GGA-PBEsol predicts that the band of the bend of OH bonded to Si (the lower in wavenumber of 2 such; one mode per cell) at the reacting site after the step O-HfCl3* + NH3 → O-HfCl2(NH2)* + HCl (earlier: HfCl4 binds at O-H and loses Cl as HCl) on hydroxylated α-cristobalite SiO₂(101) (single silanols, 4.9 OH/nm²) (1.6 nm² cell) (remark: not checked against measurements; another conformer than in r2SCAN+rVV10; the product may have lower forms) has an infrared intensity I_⊥ (per cell, field perpendicular to the surface plane) of 93 km/mol.
r2SCAN+rVV10 gives the band of the Si-N stretch of NH2 bonded to Si (mixed with the motion of the slab's own bonds; 4 modes per cell) at the reacting site before the step Ru(chd)(CO)3 → Ru(chd)(CO)2* + CO (chd = 1,3-cyclohexadiene) on β-Si3N4(0001) with 6.0 NH2 and 6.0 NH per nm² (1.5 nm² cell) (remark: such values missed their lab check in r2SCAN+rVV10) a lower end of the band's harmonic frequency range of 825 cm⁻¹, a harmonic vibrational frequency of the band's highest mode of 846 cm⁻¹, a harmonic frequency ω seen with the IR field perpendicular to the surface plane of 846 cm⁻¹ and a harmonic IR band position for light polarized parallel to the surface of 831 cm⁻¹.